Simulation summary

With DFT (r2SCAN), we obtain for TiMo2NbCo8 in P3m1 (remark: doubtful: it includes the strain energy of another functional's geometry) a heat of formation of -0.02 eV/atom.

With MS2, we obtain for In3As2Sb in P3m1 (remark: doubtful: it includes the strain energy of another functional's geometry) a heat of formation of -0.16 eV/atom.

With DFT-PBE, we obtain for CoMn$_3$LuC in P6/mmm a heat of formation of -0.09 eV/atom.

With DFT-PBEsol, we obtain for RuCo3 in Pm-3m (remark: doubtful: it includes the strain energy of another functional's geometry) a heat of formation of 0.16 eV/atom.

With DFT (r2SCAN), we obtain for Hf$_3$S$_4$Se$_2$ in P-3m1 (remark: doubtful: it includes the strain energy of another functional's geometry) a heat of formation of -1.73 eV/atom.

With PET-MAD-S 1.6 (machine-learned potential), we obtain for PbLi$_2$PAs in P4mm a heat of formation of -0.15 eV/atom.

Calculations on Hf3Nb2Al3 in P63/mcm with DFT-PBEsol yield a heat of formation of -0.33 eV/atom.

With PBE+D3(BJ), we obtain for SnMgO$_2$ in Pmm2 a heat of formation of -1.79 eV/atom.

Calculations on LaSc$_2$ in Fd-3m with PET-OMAD-S (machine-learned potential) yield a heat of formation of 0.30 eV/atom.

With DFT-PBE, we obtain for PtKCsCl$_3$Br$_3$ in R3m a heat of formation of -1.20 eV/atom.

Calculations on Zr$_2$NbO$_6$ in P-3m1 with DFT (r2SCAN) yield a heat of formation of -3.29 eV/atom.

With PET-OMat-S (machine-learned potential), we obtain for AlGa$_2$ScN$_4$ in P-42m a heat of formation of -0.96 eV/atom.

With vdW-DF-cx, we obtain for TiTaO$_4$ in P2$_1$/c (remark: doubtful: it includes the strain energy of another functional's geometry) a heat of formation of -3.04 eV/atom.

Calculations on MoSnS$_4$ in P-6m2 with optB88-vdW (remark: doubtful: it includes the strain energy of another functional's geometry) yield a heat of formation of -0.48 eV/atom.

With vdW-DF-cx, we obtain for ZnGeO$_2$ in P4/nmm (remark: doubtful: it includes the strain energy of another functional's geometry) a heat of formation of -1.13 eV/atom.

With DFT-PBEsol, we obtain for ordered GaP$_{0.25}$As$_{0.75}$ in Pmm2 a heat of formation of -0.33 eV/atom.

Calculations on ordered Mg$_{0.4}$Hg$_{0.6}$O in Imm2 with LAK (remark: doubtful: it includes the strain energy of another functional's geometry) yield a heat of formation of -1.24 eV/atom.

Calculations on AlGa$_4$InN$_6$ in R3 with r2SCAN+D4 yield a heat of formation of -0.76 eV/atom.

With DFT-PBE, we obtain for Al$_2$GaAsSb$_2$ in Imm2 (remark: doubtful: it includes the strain energy of another functional's geometry) a heat of formation of -0.23 eV/atom.

Calculations on ordered NbS$_{1.5}$Se$_{0.5}$ in P-6m2 (P-6m2 ordering, 15% unlike pairs) with PET-OMAD-S (machine-learned potential) (remark: doubtful: it includes the strain energy of another functional's geometry) yield a heat of formation of -1.06 eV/atom.

With rSCAN, we obtain for SnCdTe$_2$ in P-6m2 (remark: doubtful: it includes the strain energy of another functional's geometry) a heat of formation of -0.20 eV/atom.

With MACE-MPA-0 (machine-learned potential), we obtain for TaWTe4 in P-6m2 (remark: doubtful: it includes the strain energy of another functional's geometry) a heat of formation of -0.23 eV/atom.

With PET-OMat-S (machine-learned potential), we obtain for Sc2YAlN4 in C2/m a heat of formation of -1.59 eV/atom.

Calculations on SnHfO$_4$ in Cm with DFT-PBEsol yield a heat of formation of -2.54 eV/atom.

Calculations on PtGe3S2Se2 in Imm2 with DFT-PBE yield a heat of formation of -0.13 eV/atom.

With DFT-PBE, we obtain for CrHoP$_2$ in P4/nmm a heat of formation of -0.91 eV/atom.

Calculations on VZrHfO$_6$ in P3m1 with PW91 yield a heat of formation of -3.02 eV/atom.

With r2SCAN+rVV10, we obtain for Cu$_2$Na$_2$SeTe in P4mm a heat of formation of -0.64 eV/atom.

With PBE+D3(BJ), we obtain for SnGe$_4$SiN$_8$ in Pm (remark: doubtful: it includes the strain energy of another functional's geometry) a heat of formation of -0.22 eV/atom.

Calculations on Pb$_3$SiO$_8$ in Cmmm with RPBE (remark: doubtful: it includes the strain energy of another functional's geometry) yield a heat of formation of -0.94 eV/atom.

Calculations on Mn$_{10}$Ba$_3$O$_{17}$ in R-3m with PBE+U yield a heat of formation of -2.22 eV/atom.

With revTPSS, we obtain for Ni2NBr in P-4m2 (remark: doubtful: it includes the strain energy of another functional's geometry) a heat of formation of 0.39 eV/atom.